First-principles data

Crystal & Case & Theory & Remark & Shortest bond length W-W [Å] & Longest bond length W-W [Å] & Bond length W-Se (to the adsorbate) [Å] \\
\hline
bare W(110) & surface W atom (bonded to 10 W, and to Se of the adsorbate; level with the adsorbate-free surface's top heavy atom; one of 3 alike) beside reacted H2Se (split into Se (on W) and 2 × H (on W)), coverage 0.88 per nm² & r2SCAN+rVV10 & other products may be lower & 2.68 & 3.34 & 2.53 \\